Simulation summary

According to r2SCAN meta-GGA, Hf3CSb (Cmcm, No. 63) has an average Bader charge of Hf of 1.35 e, an average Bader charge of C of -2.29 e and an average Bader charge of Sb of -1.74 e. According to r2SCAN+rVV10, C6H16Cl6HfN2S2 (P21/c, No. 14) has an average Bader charge of N of -1.30 e, an average Bader charge of H of 0.10 e, an average Bader charge of Hf of 2.51 e, an average Bader charge of C of 0.35 e, an average Bader charge of S of 0.25 e and an average Bader charge of Cl of -0.69 e. At the r2SCAN meta-GGA level, BaSrAu2 (P4/mmm, No. 123) shows an average Bader charge of Ba of 1.21 e, an average Bader charge of Sr of 1.37 e and an average Bader charge of Au of -1.29 e. According to r2SCAN meta-GGA, BaZn2Ti2O7 (Imm2, No. 44) has an average Bader charge of Ba of 1.61 e, an average Bader charge of Zn of 1.34 e, an average Bader charge of Ti of 2.27 e and an average Bader charge of O of -1.26 e. At the r2SCAN meta-GGA level, HfNbAu (P4/nmm) shows an average Bader charge of Hf of 1.28 e, an average Bader charge of Nb of -0.22 e and an average Bader charge of Au of -1.06 e. According to r2SCAN meta-GGA, MoRh3Ga2 (P4/mmm, No. 123) has an average Bader charge of Mo of 0.77 e, an average Bader charge of Rh of -0.68 e and an average Bader charge of Ga of 0.64 e. According to r2SCAN meta-GGA, Ta2Co3Ni3 (Pmmm, No. 47) has an average Bader charge of Ta of 1.31 e, an average Bader charge of Co of -0.41 e and an average Bader charge of Ni of -0.46 e. At the r2SCAN meta-GGA level, YbPd (Pnma) shows an average Bader charge of Yb of 1.37 e and an average Bader charge of Pd of -1.37 e. According to r2SCAN+rVV10, C18H18Br2N2O2 (P-1, No. 2) has an average Bader charge of C of 0.20 e, an average Bader charge of H of 0.10 e, an average Bader charge of O of -1.27 e, an average Bader charge of N of -1.34 e and an average Bader charge of Br of -0.10 e. At the r2SCAN meta-GGA level, KNaO (P4/nmm, No. 129) shows an average Bader charge of K of 0.77 e, an average Bader charge of Na of 0.82 e and an average Bader charge of O of -1.59 e. At the r2SCAN+rVV10 level, RbVPS5 (C2/m, No. 12) shows an average Bader charge of Rb of 0.84 e, an average Bader charge of V of 1.60 e, an average Bader charge of P of 1.74 e and an average Bader charge of S of -0.84 e. At the r2SCAN meta-GGA level, Ti3TaNi2 (P4/mmm, No. 123) shows an average Bader charge of Ti of 1.20 e, an average Bader charge of Ta of -0.91 e and an average Bader charge of Ni of -1.34 e. At the r2SCAN meta-GGA level, BaCuAlGe2 (I-4m2) shows an average Bader charge of Ba of 1.20 e, an average Bader charge of Cu of -0.14 e, an average Bader charge of Al of 1.54 e and an average Bader charge of Ge of -1.30 e. At the r2SCAN meta-GGA level, NaPtCd2 (Fm-3m, No. 225) shows an average Bader charge of Na of 0.79 e, an average Bader charge of Pt of -1.19 e and an average Bader charge of Cd of 0.20 e. At the r2SCAN meta-GGA level, cerium disulfide (CeS2) (Pnma, No. 62) shows an average Bader charge of Ce of 1.88 e and an average Bader charge of S of -0.94 e. According to r2SCAN meta-GGA, Ca5Ge4 (C2/m, No. 12) has an average Bader charge of Ca of 1.32 e and an average Bader charge of Ge of -1.65 e. According to r2SCAN+rVV10, K2Cd(SeCN)4·2H2O (C2/c, No. 15) has an average Bader charge of K of 0.89 e, an average Bader charge of Cd of 0.84 e, an average Bader charge of C of 0.74 e, an average Bader charge of O of -1.25 e, an average Bader charge of N of -1.38 e and an average Bader charge of H of 0.61 e. According to r2SCAN+rVV10, C3H9Cl3GaOP (Cc, No. 9) has an average Bader charge of Ga of 1.76 e, an average Bader charge of H of 0.09 e, an average Bader charge of C of -0.80 e, an average Bader charge of P of 3.21 e, an average Bader charge of O of -1.50 e and an average Bader charge of Cl of -0.62 e. According to r2SCAN meta-GGA, LaGa3Ge (Cmcm, No. 63) has an average Bader charge of La of 1.50 e, an average Bader charge of Ga of -0.27 e and an average Bader charge of Ge of -0.69 e. According to r2SCAN meta-GGA, TmMn6Sn6 (P6/mmm, No. 191) has an average Bader charge of Tm of 1.51 e, an average Bader charge of Mn of 0.26 e and an average Bader charge of Sn of -0.51 e. According to r2SCAN+rVV10, Rb3Dy2YS6 (C2/m, No. 12) has an average Bader charge of Rb of 0.80 e, an average Bader charge of Dy of 1.97 e, an average Bader charge of Y of 2.04 e and an average Bader charge of S of -1.40 e. According to r2SCAN meta-GGA, Zr4FeCo3 (I4/mmm, No. 139) has an average Bader charge of Zr of 1.33 e, an average Bader charge of Fe of -1.34 e and an average Bader charge of Co of -1.33 e. At the r2SCAN meta-GGA level, LaZr2Cu (P4mm) shows an average Bader charge of La of 0.67 e, an average Bader charge of Zr of 0.34 e and an average Bader charge of Cu of -1.24 e. At the r2SCAN meta-GGA level, Mo3Mn3Si2 (R32, No. 155) shows an average Bader charge of Mo of 0.12 e, an average Bader charge of Mn of 0.32 e and an average Bader charge of Si of -0.66 e. At the r2SCAN meta-GGA level, Tb4Co3Ga16 (P4/mmm, No. 123) shows an average Bader charge of Tb of 1.39 e, an average Bader charge of Co of -0.54 e and an average Bader charge of Ga of -0.25 e. According to r2SCAN+rVV10, Sn3Ge2Te6 (R-3m, No. 166) has an average Bader charge of Sn of 0.68 e, an average Bader charge of Ge of 0.39 e and an average Bader charge of Te of -0.47 e. At the r2SCAN meta-GGA level, AgMg4(AsO4)3 (I-42d) shows an average Bader charge of Ag of 0.66 e, an average Bader charge of Mg of 1.78 e, an average Bader charge of As of 2.83 e and an average Bader charge of O of -1.36 e. At the r2SCAN meta-GGA level, CaLaSi2 (Pmc21, No. 26) shows an average Bader charge of Ca of 1.32 e, an average Bader charge of La of 1.22 e and an average Bader charge of Si of -1.27 e. According to r2SCAN meta-GGA, CaCo5Ge3 (Cmcm) has an average Bader charge of Ca of 1.43 e, an average Bader charge of Co of -0.09 e and an average Bader charge of Ge of -0.33 e. According to r2SCAN meta-GGA, Zr2VMo3 (R-3m, No. 166) has an average Bader charge of Zr of 1.35 e, an average Bader charge of V of 0.26 e and an average Bader charge of Mo of -0.99 e. According to r2SCAN meta-GGA, Hf2AuSb3 (P-4m2) has an average Bader charge of Hf of 1.57 e, an average Bader charge of Au of -0.89 e and an average Bader charge of Sb of -0.75 e. According to r2SCAN+rVV10, BaSrPdGa (R3m, No. 160) has an average Bader charge of Ba of 0.91 e, an average Bader charge of Sr of 0.95 e, an average Bader charge of Pd of -1.28 e and an average Bader charge of Ga of -0.58 e.